{"formula": "monoclinic SnNbO3F", "sg": "P21/c", "xc": "G0W0 with the Bethe-Salpeter equation (from r2SCAN)", "remark": "estimated for the indirect exciton, with the direct one at 3.35 eV", "theoretical G0W0+BSE optical gap [eV]": 3.21}
{"formula": "Mg2Cr2S5", "sg": "P2/m", "xc": "r2SCAN+rVV10", "remark": "the magnetic order is undecided", "total magnetic moment per atom [μB/atom]": 0.67}
{"formula": "trigonal In4Si", "sg": "P-3m1", "xc": "r2SCAN", "volume [A^3/atom]": 25.9}
{"formula": "Mn3CoIr4", "sg": "P63/mmc", "xc": "r2SCAN", "volume [A^3/atom]": 13.6}
{"formula": "orthorhombic SrSn2O5", "sg": "Pnma", "xc": "r2SCAN+rVV10", "formation enthalpy [eV/atom]": -2.30}
{"formula": "monoclinic Zr4TaB2", "sg": "Pm", "xc": "r2SCAN", "formation enthalpy [eV/atom]": -0.38}
{"formula": "triclinic Ag2MnCl5", "sg": "P1", "xc": "HSE06", "remark": "the magnetic order is undecided", "total magnetic moment per atom [μB/atom]": 0.00}
{"formula": "HfTiMnC", "sg": "P4mm", "xc": "r2SCAN", "theoretical energy band gap [eV]": 0.00}
{"formula": "monoclinic BaHfWO6", "sg": "Pc", "xc": "r2SCAN", "total magnetic moment per atom [μB/atom]": 0.00}
{"formula": "Cu2NbO4F", "sg": "P4/nmm", "xc": "r2SCAN", "largest local moment [μ_B]": 0.56, "magnetisation μ_0M [T]": 0.00, "energy gain of the FM state over the most stable alternative spin configuration [meV per magnetic atom]": -85}
{"formula": "Ca3TiOS4", "sg": "C2/m", "xc": "r2SCAN", "total magnetic moment per atom [μB/atom]": 0.00}
{"formula": "tetragonal ScTiNi2Be18Si4", "sg": "I4/mcm", "xc": "r2SCAN", "total magnetic moment per atom [μB/atom]": 0.00}
{"formula": "Mn3Co2", "sg": "R-3m", "xc": "r2SCAN", "remark": "not an altermagnet", "current spin polarization P (maximized over direction) [%]": 0.00, "largest altermagnetic band splitting [eV]": 0.00, "avg. altermagnetic splitting ΔE_avg [eV]": 0.000}
{"formula": "orthorhombic CaZrSe3", "sg": "Pnma", "xc": "r2SCAN", "formation enthalpy [eV/atom]": -1.81}
{"formula": "monoclinic Cu3NiO6", "sg": "P21/c", "xc": "r2SCAN+U", "formation enthalpy [eV/atom]": -0.67}
{"formula": "tetragonal Fe2GaGe", "sg": "P4/mmm", "xc": "r2SCAN", "mass per unit volume [g/cm³]": 7.94, "E_coh per atom [eV/atom]": 3.90, "Fermi-level density of states [per eV per atom]": 0.555}